Calculated properties

We ran ωB97M-V//ωB97X-D3(BJ) on the gas-phase dissociation Si(NEtMe)(OMe)3⁺ → Si(OMe)3 + NEtMe⁺ (rearranged) (remark: not checked against measurements) and found that its dissociation energy at 0 K is 2.02 eV.
We ran ωB97M-V//ωB97X-D3(BJ) on the gas-phase dissociation PCl2(NEt2)⁺ → PCl(NEt2)⁺ + Cl (remark: not checked against measurements; the ion is at best metastable) and found that its dissociation energy at 0 K is 1.49 eV.
We ran ωB97M-V//ωB97X-D3(BJ) on the gas-phase dissociation CoHCl⁻ → CoH + Cl⁻ (remark: not checked against measurements) and found that its dissociation energy at 0 K is 2.43 eV.
When InF2(NH2)⁻(g) → InF2(g) + NH2⁻(g) is calculated with ωB97M-V//ωB97X-D3(BJ) (remark: not checked against measurements), the dissociation energy at 0 K is 3.88 eV.
When the gas-phase dissociation BCl3(py)⁺ → BCl2(py) + Cl⁺ (py: pyridine) is calculated with ωB97M-V//ωB97X-D3(BJ) (remark: not checked against measurements), the dissociation energy at 0 K is 7.28 eV.
When the gas-phase dissociation SiMe(OH)⁻ → SiMe⁻ + OH is calculated with ωB97M-V//ωB97X-D3(BJ) (remark: not checked against measurements; more diffuse functions might bind the anion more; the ion is at best metastable), the dissociation energy at 0 K is 4.52 eV.
We ran ωB97M-V//ωB97X-D3(BJ) on the dissociation of gaseous HfF4⁺ into HfF3 and F⁺ (remark: not checked against measurements) and found that its dissociation energy at 0 K is 10.33 eV.
When the gas-phase dissociation Fe(CO)3(NMe3)⁻ → Fe(CO)3⁻ + NMe3 is calculated with ωB97M-V//ωB97X-D3(BJ) (remark: not checked against measurements; spin-contaminated; a ground state's spin is unsure), the dissociation energy at 0 K is 0.52 eV.
We ran ωB97M-V//ωB97X-D3(BJ) on CrO(OH)⁻(g) → CrO(g) + OH⁻(g) (remark: not checked against measurements) and found that its dissociation energy at 0 K is 4.01 eV.
When the gas-phase dissociation InMe(O2CH)⁺ → In(O2CH) + CH3⁺ is calculated with ωB97M-V//ωB97X-D3(BJ) (remark: not checked against measurements), the dissociation energy at 0 K is 3.75 eV.
When the gas-phase dissociation AlH2Me⁺ → AlH2 + CH3⁺ is calculated with ωB97M-V//ωB97X-D3(BJ) (remark: not checked against measurements), the dissociation energy at 0 K is 3.78 eV.
We ran ωB97M-V//ωB97X-D3(BJ) on the gas-phase dissociation In(C5Me5)Me⁻ (rearranged) → InMe + C5Me5⁻ (remark: not checked against measurements; a structure keeps a stray imaginary mode) and found that its dissociation energy at 0 K is 1.33 eV.